Q: What does HSE06 give for the (1 0 0) surface plane of SrTe3 (strontium telluride) [P-421m] (7.8 Å film)?
A: The ionization potential (IP) is 5.70 eV.

Task: estimate the PBEsol result for the (100) surface of PtAl3 [Pnma] (13.7 Å film).
Answer: electron work function 4.37 eV